Computed values

orthorhombic CaZrO3, +0.8% uniaxial strain along [010] | CAM-B3LYP | calculated band gap: 8.88 eV
Pt5Ni2 (I4/mmm), +1.5% uniaxial strain along [110] | PBEsol | calculated band gap: 0.00 eV
SrGeBr6 (R-3m, rhombohedral) | r2SCANh | calculated band gap: 1.60 eV
indium gallium aluminum arsenide In3Ga4AlAs8 (Pm, monoclinic) | evGW0@r2SCAN | calculated band gap: 0.82 eV
intermetallic TaRu3 (Pm-3m, cubic) | r²SCAN | calculated band gap: 0.00 eV
In7P6Sb (Cm, monoclinic) | GW (G₀W₀@HSE06) | calculated band gap: 0.94 eV
Ag2HgGeSeTe3 (Aem2, orthorhombic), Cm order with 42% unlike pairs | HSE06 | calculated band gap: 0.24 eV
intermetallic Eu3ScPt4 (P4/mmm, tetragonal) | LDA (VWN) | calculated band gap: 0.00 eV